Compound  Symmetry  Method  Calculated E_g [eV]
monoclinic Zr2CuAuIn2  Pm  r2SCAN  0.06
monoclinic C13H12ClN3O4  C2/c  HSE06  2.50